First-principles data

Within r2SCAN+rVV10, BeZn7S5Se3 [P3m1] is found to have a hole mass (harmonic mean over directions) of 0.440 m_e. RbKAuP [P21/m] was studied in HSE06 hybrid DFT (remark: doubtful), where its hole mass (harmonic mean over directions) equals 1.628 m_e. Al1 As2 Ga4 Sb3 [Cm] was studied in DFT-LDA, where its hole mass (harmonic mean over directions) equals 0.067 m_e. Ag1 C3 Cu2 N3 S3 [Cm] was studied in HSE03, where its hole mass (harmonic mean over directions) equals 0.729 m_e, its shear modulus (Hill average) equals 11.58 GPa, its Young's modulus (Hill average) equals 31.26 GPa, its highest zone-centre vibration of the computed cell equals 2264 cm⁻¹, its energy of mixing from CuCNS and AgCNS in the R3m structure equals 2.845 meV/atom and its Poisson's ratio (Hill average) equals 0.349. Within HSE06 hybrid DFT, Cu2TlAlSe3S [P1] is found to have a hole mass (harmonic mean over directions) of 0.296 m_e and an energy of mixing from Cu2TlAlSe4 and Cu2TlAlS4 in the I-4 structure of 2.696 meV/atom. Within r2SCAN meta-GGA, Sr2SnO2SeS [Cm] is found to have a hole mass (harmonic mean over directions) of 1.062 m_e, a highest zone-centre vibration of the computed cell of 595.9 cm⁻¹ and an energy of mixing from Sr2SnO2S2 and Sr2SnO2Se2 in the C2/m structure of 3.976 meV/atom. Within HISS, Ag2Hg2Sc2TeS5 [P1] (remark: doubtful) is found to have a hole mass (harmonic mean over directions) of 1.030 m_e. Hf2 Ni4 Sb4 Zr1 [I-42m] was studied in r2SCAN meta-GGA (remark: doubtful), where its hole mass (harmonic mean over directions) equals 0.591 m_e. RbMg3ZnPAs2 [Pmm2] was studied in r2SCAN meta-GGA (remark: doubtful), where its hole mass (harmonic mean over directions) equals 0.569 m_e. Within r2SCAN meta-GGA, Li2AcGaSe3S [Cm] is found to have a hole mass (harmonic mean over directions) of 0.681 m_e. Within TASK, Al2 As5 In5 P2 [R3m] is found to have a hole mass (harmonic mean over directions) of 0.211 m_e. Cd3As2O8 [P-1] was studied in GGA-PBEsol, where its hole mass (harmonic mean over directions) equals 1.561 m_e, its shear modulus (Hill average) equals 18.22 GPa, its Young's modulus (Hill average) equals 49.48 GPa, its Poisson's ratio (Hill average) equals 0.358 and its longitudinal speed of sound in a polycrystal equals 3.876 km/s. Ag1 Al1 Sn1 Te4 [I-4] was studied in r2SCAN+rVV10, where its hole mass (harmonic mean over directions) equals 0.251 m_e. Ba2 Pb1 Sr1 Te4 [P2/m] was studied in vdW-DF3-opt1, where its hole mass (harmonic mean over directions) equals 0.539 m_e. Within GGA-PBEsol, Ba1 F1 N1 Sr1 [R3m] (remark: doubtful) is found to have a hole mass (harmonic mean over directions) of 4.380 m_e. Within r2SCAN meta-GGA, Ba6 S1 Se3 Te2 [C2/m] is found to have a hole mass (harmonic mean over directions) of 0.522 m_e.